DFT results

| crystal | functional | remark | specific resistance [fΩ m²] | average probability that an electron coming from the (771) grain is reflected [%] | average probability that an electron coming from the (113) grain is reflected [%] | specific Landauer conductance (per unit area) [×10¹⁵ S/m²] |
|---|---|---|---|---|---|---|
| CSL Σ=3 asymmetric tilt boundary in fcc Au, with (771) of one grain facing (113) of the other and a common [1-10] tilt axis | PBEsol + Landauer transport | the same calculation in r2SCAN missed its lab check | 0.133 | 11.6 | 9.52 | 0.7932 |